Computed values

Si vacancy with added 3 H near the interface of SiO2 on the polar faces of 4H-SiC, distance from interface 1 0.7 Å, within 4H-SiC, (0001) Si-face in contact with SiO<sub>2</sub> by TASK (remark: one site in one model; a metastable level in HSE06; the passivant doesn't stay bonded at the defect; the defect moves or rebonds away from this site; includes a wider rearrangement of the stack; its rebonding leaves an atom further out short of a bond; its depth differs with its charge; the same calculation in HSE06 missed its lab check) -> trap energy E<sub>T</sub> − E<sub>V</sub> for the +4/+3 transition, with E<sub>V</sub> of 4H-SiC 0.85 eV